Crystal  System  Method  Remark  log10[k(400 °C)/s⁻¹] for the adsorbed precursor state reacting
amorphous SiO2 with 4.1×10¹⁴ OH/cm²  reaction MoOF4 → MoOF3* + F* at a full inhibitor layer of (dimethylamino)trimethylsilane (bound by SiMe3(NMe2) + H* → SiC3H9* + C2H7N; 2.8 per nm²), 1.45 nm² slab cell, gas phase at 10 Pa  transition-state theory on optB88-vdW//r2SCAN+rVV10  not checked against measurements; an unconfirmed saddle; one patch of a glass that a learned potential made; the slab has a lower form; with estimated vibrations  1.7